ωB97X-D3(BJ) gives gaseous Hf(OEt)⁺ (singlet, cation of: ethoxohafnium) a Hf Hirshfeld charge of 0.95 e and a q_Hirshfeld(OEt) of 0.05 e.